First-principles data

PET-OMat-S (machine-learned potential) gives rhombohedral ordered Mg0.5Cd0.5CoO2 [R3m, #160] (remark: without LO-TO splitting) a highest optical phonon frequency at Γ of 568 cm^-1.